DFT results

distorted form of the adsorbate-free c-TaN(100) surface, surface Ta atom (bonded to 5 N, and to C of the adsorbate; 0.6 Å below the adsorbate-free surface's top heavy atom; one of 2 alike) beside reacted CF2 (split into C (on N and Ta) and 2 × F (on Ta)), surface coverage 0.65 nm⁻²
functional: r2SCAN ΔSCF on r2SCAN+rVV10 geometries
remark: its lab check passed, but had no case like this; the thin slab distorts; the surface is metastable, as it has a lower form; the slab is probably too thin, so it may be 0.4 eV off; its calibration, in a metal, may not carry over; other products may be lower
E_B(Ta 4f7/2) (E_F = 0, calibrated to one experimental line): 24.05 eV